DFT results

Crystal, Case, Functional, Remark, ¹⁷O quadrupole coupling C_Q (eQV_zz/h) [MHz]
InGaZnO₄ in the amorphous phase, "O atom (bonded to 3 Ga; 2.62 Å from the defect) at interstitial H (charge -1; as H on metal; nearest metals Zn at 1.6 Å, Ga at 1.8 Å, Ga at 2.7 Å, In at 3.1 Å and Ga at 3.3 Å)", HSE06 on r²SCAN geometries, such values missed their lab check; a learned potential made the glass; usually not the lowest form at this charge, 5.95